DFT results

Crystal	Symmetry	Functional	Remark	Density of states within about 0.2 eV of the Fermi level [states/eV per atom]
monoclinic Ba2C2I	C2/c	DFT-HSE06	-	0.403
orthorhombic Si2C3	Imma	rVV10	doubtful: the k-mesh, or the interpolation on it, may be too coarse	0.229